Simulation summary

Calculations on Al4SbAs3 (space group P21) with DFT (LDA) (remark: doubtful: it includes the strain energy of another functional's geometry) yield a formation energy referenced to the Pa-3 phases of AlAs and AlSb of 17.37 meV/atom.